bare (0001) surface of α-Al2O3, surface Al atom (bonded to 3 O, and to Cl of the adsorbate; 0.5 Å above the adsorbate-free surface's top heavy atom) beside reacted Si2Cl6 (split into Cl5Si2 (on Al and O) and Cl (on Al)), at a coverage of 0.73/nm² by r2SCAN ΔSCF on r2SCAN+rVV10 geometries (remark: its lab check passed, but had no case like this; its calibration, in a metal, may not carry over; other products may be lower) -> Al 2p3/2 core-level binding energy (CLBE, from the surface's pre-adsorption vacuum level, aligned to one measured peak) 78.81 eV
bare RuAl(110) surface, surface Al atom (bonded to 6 Ru and 4 Al, and to B of the adsorbate; level with the adsorbate-free surface's top heavy atom) beside intact adsorbed BH3, at a coverage of 1.00/nm² by r2SCAN ΔSCF on r2SCAN+rVV10 geometries (remark: its lab check passed, but had no case like this; partly dissociated, with a bond stretched by over 18%; its calibration, in a metal, may not carry over) -> aluminum 2p3/2 electron binding energy below the Fermi level after calibration against a single experimental peak 71.90 eV
bare NiAl(110) surface, surface Al atom (bonded to 6 Ni and 4 Al, and to N and Si of the adsorbate; level with the adsorbate-free surface's top heavy atom) beside reacted trisilylamine (split into H7NSi3 (on Al and Ni) and 2 × H (on Ni)), at a coverage of 1.08/nm² by r2SCAN ΔSCF on r2SCAN+rVV10 geometries (remark: its lab check passed, but had no case like this; its calibration, in a metal, may not carry over; other products may be lower) -> aluminum 2p3/2 electron binding energy below the Fermi level after calibration against a single experimental peak 73.05 eV
clean Si(100)-p(2×2) surface with asymmetric dimers, Al atom (bonded to C and 2 Cl, and to Si of the surface) of intact adsorbed AlMeCl2, at a coverage of 0.85/nm² by HSE06 ΔSCF on r2SCAN+rVV10 geometries (remark: its lab check passed, but had no case like this; its calibration, in a metal, may not carry over; at best metastable, as a reacted form is lower) -> Al 2p3/2 core-level binding energy (CLBE, from the surface's pre-adsorption vacuum level, aligned to one measured peak) 79.35 eV
bare AlN(10-10) surface, surface Al atom (bonded to 3 N, and to F of the adsorbate; 0.1 Å below the adsorbate-free surface's top heavy atom) beside intact adsorbed SF6, at a coverage of 1.08/nm² by r2SCAN ΔSCF on r2SCAN+rVV10 geometries (remark: its lab check passed, but had no case like this; its calibration, in a metal, may not carry over; at best metastable, as a reacted form is lower) -> Al 2p3/2 core-level binding energy (CLBE, from the surface's pre-adsorption vacuum level, aligned to one measured peak) 78.44 eV
am-SiO2 with a surface concentration of 4.1 Si-CH3 moieties per nm², Al atom (bonded to 3 C, and to O of the surface) of intact adsorbed AlMe3, at a coverage of 0.69/nm² by PBEsol ΔSCF on r2SCAN+rVV10 geometries (remark: its lab check passed, but had no case like this; one small patch, and a learned potential made the glass; its calibration, in a metal, may not carry over; at best metastable, as a reacted form is lower) -> Al 2p3/2 core-level binding energy (CLBE, from the surface's pre-adsorption vacuum level, aligned to one measured peak) 77.21 eV
clean Al(111), surface Al atom (bonded to 9 Al, and to Cl of the adsorbate; 0.2 Å above the adsorbate-free surface's top heavy atom) beside reacted SiH2Cl2 (split into ClH2Si (on Al) and Cl (on Al)), at a coverage of 0.91/nm² by PBEsol ΔSCF on r2SCAN+rVV10 geometries (remark: its lab check passed, but had no case like this; other products may be lower) -> aluminum 2p3/2 electron binding energy below the Fermi level after calibration against a single experimental peak 73.04 eV, aluminum 2p3/2 core-electron binding energy shift (ΔCEBE) from the same level in the substrate 0.39 eV